| compound | space group | system | functional | ΔM_tot per vacancy [μB] |
|---|---|---|---|---|
| NaPd6Sn4 | P-6m2 | neutral Sn vacancy | r²SCAN | 0.00 |
| InZn6AgTe8 | P-42m | neutral vacancy on the Ag sublattice (VAg) | r2SCAN+rVV10 | 0.00 |
| NbTiN2 | P63/mmc | neutral vacancy on the N sublattice (VN) | r²SCAN | 0.01 |
| Ga2InN3 | P63mc | neutral vacancy on the Ga sublattice (VGa) | r²SCAN | 0.00 |
| kagome-staircase V2Ni3O8 | - | neutral vacancy on the O sublattice (v_O) | r2SCAN+U | 0.00 |
| ZrLu2O5 | Cmcm | neutral vacancy on the O sublattice (VO) | HSE | 0.00 |
| Mg3BN3 | P4/mmm | neutral vacancy on the N sublattice (VN) | r²SCAN | 0.00 |
| Cd4GeSe6 | Cc | neutral vacancy on the Se sublattice (VSe) | r2SCAN+rVV10 | 0.00 |
| InY2N | Cmcm | neutral vacancy on the N sublattice (VN) | r²SCAN | 0.43 |
| ZnCdMg2Se4 | Pmn21 | neutral vacancy on the Zn sublattice (VZn) | r²SCAN | 0.00 |
| Ca2BiScO6 | P21/c | neutral Bi vacancy | r²SCAN | 1 |
| Sn3Sr9N2 | P-3m1 | neutral vacancy on the N sublattice (VN) | r²SCAN | 1.57 |
| InRbTe2 | I4/mcm | neutral vacancy on the Te sublattice (VTe) | r2SCAN+rVV10 | 0.00 |
| Na2Ti6O13 | C2/m | neutral O vacancy | r²SCAN | 0.00 |
| Pd2LaO4 | I41/a | neutral vacancy on the O sublattice (VO) | r²SCAN | 0.95 |
| beta-LaSc3B4O12 | R32 | neutral vacancy on the O sublattice (VO) | r²SCAN | 0.00 |